DFT results

Crystal & Space group & System & Method & Remark & net magnetization [μB/atom] \\
\hline
Ba2OsBiO6 & R-3 & +1.5% uniaxial strain along [1-100] & r²SCAN & not the ground state & 0.30 \\
Nb2CrCN2 & #71 & -1.5% biaxial strain in the (010) plane & r²SCAN & - & 0.00 \\